Simulation summary

[DFT-PBE] trigonal ordered Sc0.5In0.5N in No. 156: C33 = 162.4 GPa, C44 = 47.07 GPa, Poisson's ratio (Voigt–Reuss–Hill average) = 0.335, aggregate compressional wave velocity VP = 6.159 km s⁻¹, transverse sound velocity vt of the polycrystalline aggregate = 3.066 km s⁻¹, ΘD (elastic) = 412.6 K